Computed values

When a gain peak (mostly the antisymmetric C-H stretch of CH3 bonded to C; the higher in wavenumber of 2 such) in the infrared difference spectrum (after less before, reacting groups only, field normal to the surface, 20 cm-1 line width) of the step Hf(NEtMe)4 → Hf(NEtMe)3* + NEtMe* on clean Si(100)-p(2×2) with buckled dimers (cell area 1.2 nm²) is calculated with r²SCAN+rVV10 (remark: not checked against measurements; this method's intensities are noisy on Si and Ge, and weak ones by twofold or more; the product may have lower forms), the IR intensity gained per cell (single-line equivalent at equal height) is 25 km/mol.